Computed values

- Cs2PtHgBr6 (cesium platinum mercury bromide) in I4/mmm: DFT (PBEsol) lowest zone-center optical phonon frequency (negative if imaginary) 21.39 cm⁻¹